First-principles data

Q: What does r²SCAN give for CaLaMg$_{14}$ [P-6m2]?
A: The hyperbolic bandwidth is 0.00 eV and the avg. Im ε$_{inter}$ for λ from 800 to 2500 nm is 78.

Q: What does GW (G0W0@r²SCAN) give for MgSe$_{2}$O$_{5}$ [Pbcn]?
A: The computed energy gap is 5.50 eV.

Q: What does r²SCAN give for NiRhSi [P4/nmm]?
A: The ⟨V$_{Bader}$⟩(Ni) is 10.5 Å3, the ⟨V$_{Bader}$⟩(Rh) is 15.8 Å3 and the ⟨V$_{Bader}$⟩(Si) is 9.8 Å3.

Q: What does r²SCAN give for Ca4Cu3Ga [Pmm2]?
A: The first-neighbor distance r(Cu–Cu) is 2.44 angstrom, the first-neighbor distance r(Cu–Ga) is 2.48 angstrom, the first-neighbor distance r(Ca–Cu) is 2.99 angstrom and the first-neighbor distance r(Ca–Ga) is 3.09 angstrom.

Q: What does r²SCAN give for Ta$_{3}$Cr$_{3}$C [Fd-3m]?
A: The electric field gradient V$_{zz}$ at Ta is -17.5 ×10²¹ V/m², the η of the EFG at Ta is 0.66, the absolute value of eQV_zz/h at the tantalum nucleus is 1338 MHz, the highest zero-field quadrupole resonance frequency of the Ta nuclei is 274 MHz, the electric field gradient V$_{zz}$ at C is -0.10 ×10²¹ V/m² and the η of the EFG at C is 0.00.

Q: What does r²SCAN give for Na2Ti2Bi2O [I4/mmm]?
A: The V/N is 21.3 Å3/atom.

Task: estimate the r²SCAN result for TlBa$_{2}$TaO$_{6}$ [I4/m].
Answer: computed smallest direct gap including spin–orbit coupling (SOC) 2.93 eV

Q: What does r²SCAN give for SrCuSn$_{3}$ [I4mm]?
A: The volume-normalized absorption cross section of a small nanosphere in water (400–700 nm) is 12 μm²/μm³ and the volume-normalized absorption cross section of a small nanosphere in water (700–1350 nm) is 4.0 μm²/μm³.